PBEsol predicts that Li4PdY (No. 216) has a DOS within ~0.2 eV of EF of 0.837 states/eV per atom, an elastic tensor component C11 of 48.95 GPa, an elastic tensor component C12 of 35.21 GPa, an elastic tensor component C44 of -3.51 GPa, a directionally averaged bare plasma frequency of 3.707 eV and a directionally averaged resistivity–mean free path product of 12.43 10⁻¹⁶ Ω m².

PBEsol gives AlAgCs2Cl6 (No. 225) (remark: without LO-TO splitting) a maximum zone-center phonon frequency (no LO-TO splitting) of 315 cm⁻¹.

HSE06 gives Al2Pd2MgCa (No. 164) (remark: doubtful: it includes the strain energy of another functional's geometry) a formation energy from the elements of -0.75 eV per atom.

mBJ gives Al3LiAs2Se2 (No. 115) a calculated minimum direct band gap of 2.664 eV.